Simulation summary

r²SCAN+rVV10 run on a 6-atom Mo cluster on α-cristobalite SiO2(101) with 4.9 NH2 per nm² (remark: the surface is metastable, as it has a lower form; this method missed its lab check; reactions weren't searched for, so a lower one may exist) finished: energy difference E(surface bonds broken) − E(lowest intact form) = -0.51 eV